First-principles data

monoclinic HfO2 in P21/c, In on Hf's site next to interstitial Li, charge +1, spin 1/2, about C1 symmetry, nucleus: Hf with 7 O at 2.07 to 2.19 Å, 2.16 Å from the atom with the most spin
functional: HSE06
remark: the isotropic part lacks core polarization
isotropic ¹⁷⁷Hf hyperfine coupling a: -20.7 MHz
axial ¹⁷⁷Hf hyperfine coupling b (A∥ = a + 2b): -0.77 MHz